DFT results

MgGeP2 (P-4m2, no. 115), phosphorus-site antimony, sublattice concentration 1/16 / r2SCAN / cell length a 3.879 Å / c-axis length 5.951 Å / doped-site bond distance d_avg, averaged over the 4 nearest neighbours 2.661 Å / relative change in mean atomic volume 2.271 %
Zr3AuC (Cmcm), (110) surface, 9.7 Å film / PBEsol / DOS within ~0.2 eV of E_F 0.730 states/eV per atom
Fr2Pd3Te4 (Fmmm) / r2SCANh+SOC / theoretical largest spacing between adjacent energy levels near the Fermi level 1.341 eV / theoretical energy gap between occupied and unoccupied states 1.341 eV
NbMoW5 (Cm, no. 8) / PBEsol / average volume per atom 15.9 Å³ per atom